Compound	Symmetry	System	Theory	Fermi velocity averaged over the Fermi surface [×10⁵ m/s]
Mg2Au	Pnma	r2SCAN structure, axes b < a < c	r2SCAN	10.9